DFT results

Crystal; Symmetry; System; Functional; Remark; Result
PtB (platinum monoboride); No. 166; -; MS1; -; mean density of states in a window of roughly ±0.4 eV centred on EF 0.231 states/eV per atom
Sc4ZrCu; No. 123; -; HSE06; -; mean density of states in a window of roughly ±0.4 eV centred on EF 0.843 states/eV per atom
La12In3Al; No. 123; strontium-on-lanthanum substitution (SrLa) (site 3 of 5), substitution level 1/24; PBEsol; -; mean density of states in a window of roughly ±0.4 eV centred on EF 1.191 states/eV per atom
Rb2MgZn2Se4; C2/m; -; HISS; -; calculated E_gap 3.35 eV
MoGeSi; No. 123; (110) facet, 4.6 Å thin film; PBEsol; -; mean density of states in a window of roughly ±0.2 eV centred on EF 0.800 states/eV per atom
zinc metasilicate ilmenite; -; -; LDA; -; "calculated largest gap near EF 3.938 eV; calculated E_LUMO − E_HOMO 3.938 eV"
Ba3Zn4Ge2; No. 12; -; PBEsol; -; "mean density of states in a window of roughly ±0.2 eV centred on EF 0.599 states/eV per atom; Voigt–Reuss–Hill shear modulus 21.54 GPa; aggregate Young's modulus Y (VRH) 55.10 GPa; Voigt-Reuss-Hill Poisson ratio ν_VRH 0.279; aggregate compressional wave velocity VP 3.528 km s⁻¹; transverse wave speed cT in a polycrystalline solid 1.952 km s⁻¹"
V4Cr3Ga; No. 123; neutral vacancy on the chromium sublattice (v(Cr)) (site 1 of 3), 32 atoms per supercell, pure elements as reference; PET-OMat-S (machine-learned potential); -; E_f 2.50 eV
WSi2 (tungsten disilicide); No. 63; -; LAK; -; mean density of states in a window of roughly ±0.4 eV centred on EF 0.311 states/eV per atom
MnSn; No. 191; (10-10) facet, 16.9 Å thin film; PBEsol; -; "mean density of states in a window of roughly ±0.2 eV centred on EF 0.659 states/eV per atom; spin polarisation of the electronic states near the Fermi level -15.18 %; maximum spin magnetic moment on a single atom 2.555 μB"
BaSrTaNbO6; No. 216; -; mBEEF; -; mean density of states in a window of roughly ±0.4 eV centred on EF 0.264 states/eV per atom
CrVO4-type PVO4; -; silicon-on-phosphorus substitution (Si(P)), substitution level 1/6; AM05; not the ground state; "total spin moment ms of the cell 11 μB; maximum spin magnetic moment on a single atom 1.836 μB"
wolframite-type NiMoO4; P2/c; Li substituting for Ni, 1 in 4; r²SCAN+rVV10; not the ground state; "total spin moment ms of the cell 5 μB; maximum spin magnetic moment on a single atom 1.440 μB"
KCO2H; No. 63; (100) facet, 5.8 Å thin film; PBEsol; -; ionization energy 7.02 eV
Mn3Si (trimanganese silicide); No. 59; neutral vacancy on the manganese sublattice (VMn) (site 1 of 2), 32-atom host supercell; r²SCAN; doubtful: the cell may not be fully relaxed; "average outward relaxation of the first-neighbor shell around the defect -0.058 angstrom; largest atomic shift in the host crystal 0.269 angstrom"
Ni3Si4; No. 12; (001) facet, 9.0 Å thin film; HSE06; -; mean density of states in a window of roughly ±0.2 eV centred on EF 0.181 states/eV per atom
MgNiAu6; No. 123; neutral antisite gold on the nickel sublattice (AuNi), 32-atom host supercell; r²SCAN; -; "average outward relaxation of the first-neighbor shell around the defect 0.061 angstrom; largest atomic shift in the host crystal 0.066 angstrom"
Bi2Te3-type indium(III) telluride; -; gold-on-indium substitution (AuIn), doped with 7.14% gold; rVV10; -; mean density of states in a window of roughly ±0.4 eV centred on EF 0.458 states/eV per atom
Ga5Al2N5P2; No. 1; neutral vacancy on the aluminum sublattice (VAl) (4-fold site), 28 atoms per supercell, pure elements as reference; r²SCAN+D3(BJ); doubtful: it includes the strain energy of another functional's geometry; E_f 4.93 eV
MoTe2 (molybdenum ditelluride); -; aluminum-on-molybdenum substitution (AlMo) in a sheet, doped with 25% aluminum; HSE06; doubtful: the moment doesn't fit the electron count, so bands are partly filled on this k-mesh; "calculated E_LUMO − E_HOMO 0.000 eV; total spin moment ms of the cell 2 μB; maximum spin magnetic moment on a single atom 0.475 μB"
Cs2SrCdCl6; No. 225; neutral strontium self-interstitial (Sr(i)), 30-atom host supercell; vdW-DF2; doubtful: a missing or small moment may come from starting with too little spin, or none; "total spin moment ms of the cell 0.000 μB; maximum spin magnetic moment on a single atom 0.000 μB"
Cs2NbSeCl5; No. 107; -; GAM; -; "elastic stiffness constant C33 14.73 GPa; elastic stiffness constant C44 4.82 GPa; Voigt-Reuss-Hill Poisson ratio ν_VRH 0.340; aggregate compressional wave velocity VP 2.257 km s⁻¹; transverse wave speed cT in a polycrystalline solid 1.111 km s⁻¹; Debye temperature from elastic constants 115.1 K"
FeB-type zirconium monogermanide; -; (001) facet, 10.7 Å thin film; LDA; doubtful: it includes the strain energy of another functional's geometry; surface energy 1.64 J/m^2
tetragonal double perovskite Cs2AgAuCl6; -; -; OFR2; doubtful: it includes the strain energy of another functional's geometry; formation energy from the elements -1.22 eV atom⁻¹